{"compound": "2H-tungsten(IV) selenide", "space_group": "#194", "system": "carbon at the selenium position (C_Se)", "method": "r2SCAN+rVV10", "number of unpaired electrons in the 0 charge state": 0.0, "number of unpaired electrons in the -1 charge state": 1, "on-site magnetic moment of C in the -1 charge state, integrated over the PAW sphere [μ_B]": 0.23}
{"compound": "magnesium aluminium oxide spinel", "space_group": "#227", "system": "cobalt at the magnesium position (Co_Mg)", "method": "DFT (r2SCAN)", "number of unpaired electrons in the +2 charge state": 5, "number of unpaired electrons in the +1 charge state": 4, "number of unpaired electrons in the 0 charge state": 3, "number of unpaired electrons in the -1 charge state": 2, "on-site magnetic moment of Co in the +2 charge state, integrated over the PAW sphere [μ_B]": 3.20, "on-site magnetic moment of Co in the +1 charge state, integrated over the PAW sphere [μ_B]": 3.02}
{"compound": "rutile GeO2", "space_group": "P42/mnm", "system": "C on O's site", "method": "DFT (r2SCAN)", "number of unpaired electrons in the 0 charge state": 0.0, "number of unpaired electrons in the -1 charge state": 1, "on-site magnetic moment of C in the -1 charge state, integrated over the PAW sphere [μ_B]": 0.46}
{"compound": "B-Ta2O5", "space_group": "C2/c", "system": "interstitial Pt", "method": "DFT (r2SCAN)", "remark": "the spin is unsure; a lower state may be missing", "number of unpaired electrons in the +6 charge state": 2, "number of unpaired electrons in the +5 charge state": 1, "number of unpaired electrons in the +4 charge state": 0.0, "number of unpaired electrons in the +2 charge state": 0.0, "number of unpaired electrons in the 0 charge state": 0.0, "on-site magnetic moment of Pt in the +6 charge state, integrated over the PAW sphere [μ_B]": 0.47}
{"compound": "ZnInGaO4", "space_group": "R3m", "system": "interstitial Si", "method": "DFT (r2SCAN)", "remark": "the spin is unsure; a lower state may be missing; the guest may have taken a host atom's site", "number of unpaired electrons in the +3 charge state": 1}
{"compound": "2H-molybdenum(IV) sulfide", "system": "ruthenium at the molybdenum position (Ru_Mo)", "method": "r2SCAN+rVV10", "remark": "the spin is unsure", "number of unpaired electrons in the +2 charge state": 0.0, "number of unpaired electrons in the +1 charge state": 1, "number of unpaired electrons in the 0 charge state": 0.0, "on-site magnetic moment of Ru in the +1 charge state, integrated over the PAW sphere [μ_B]": 0.30}
{"compound": "β-gallia", "space_group": "#12", "system": "vanadium at the gallium position, 4i lattice site, nearest-neighbour shell of 6 O atoms, mean separation 2.00 Å", "method": "DFT (r2SCAN)", "number of unpaired electrons in the +2 charge state": 0.0, "number of unpaired electrons in the +1 charge state": 1, "number of unpaired electrons in the 0 charge state": 2, "on-site magnetic moment of V in the +1 charge state, integrated over the PAW sphere [μ_B]": 1.00, "on-site magnetic moment of V in the 0 charge state, integrated over the PAW sphere [μ_B]": 1.84}
{"compound": "GaAl7N8", "space_group": "Cm", "system": "Ru on Al's site, an ordered alloy, on the 4b site with 4 N neighbours at a mean 1.89 Å", "method": "DFT (r2SCAN)", "remark": "the spin is unsure", "number of unpaired electrons in the +3 charge state": 2, "number of unpaired electrons in the +2 charge state": 1, "number of unpaired electrons in the +1 charge state": 0.0, "number of unpaired electrons in the 0 charge state": 1, "number of unpaired electrons in the -2 charge state": 3, "on-site magnetic moment of Ru in the +3 charge state, integrated over the PAW sphere [μ_B]": 1.12}
{"compound": "diamond-cubic germanium", "space_group": "#227", "system": "interstitial manganese atom (Mnᵢ)", "method": "DFT (r2SCAN)", "remark": "a lower state may be missing", "number of unpaired electrons in the +2 charge state": 5, "number of unpaired electrons in the +1 charge state": 4, "number of unpaired electrons in the 0 charge state": 3, "on-site magnetic moment of Mn in the +2 charge state, integrated over the PAW sphere [μ_B]": 4.05, "on-site magnetic moment of Mn in the +1 charge state, integrated over the PAW sphere [μ_B]": 3.60, "on-site magnetic moment of Mn in the 0 charge state, integrated over the PAW sphere [μ_B]": 3.27}
{"compound": "cubic SrTiO3", "space_group": "Pm-3m", "system": "Ni on Ti's site", "method": "DFT (r2SCAN)", "number of unpaired electrons in the 0 charge state": 0.0, "number of unpaired electrons in the -2 charge state": 2, "on-site magnetic moment of Ni in the -2 charge state, integrated over the PAW sphere [μ_B]": 1.64}
{"compound": "Al7BN8", "space_group": "Cm", "system": "Sb on B's site, an ordered alloy", "method": "DFT (r2SCAN)", "number of unpaired electrons in the +2 charge state": 0.0, "number of unpaired electrons in the +1 charge state": 1, "number of unpaired electrons in the 0 charge state": 0.0, "number of unpaired electrons in the -2 charge state": 0.0, "on-site magnetic moment of Sb in the +1 charge state, integrated over the PAW sphere [μ_B]": 0.17}
{"compound": "beta-carborundum", "system": "magnesium at the carbon position (Mg_C)", "method": "DFT (r2SCAN)", "number of unpaired electrons in the +4 charge state": 0.0, "number of unpaired electrons in the +3 charge state": 1, "number of unpaired electrons in the +2 charge state": 0.0, "number of unpaired electrons in the +1 charge state": 1, "number of unpaired electrons in the 0 charge state": 0.0}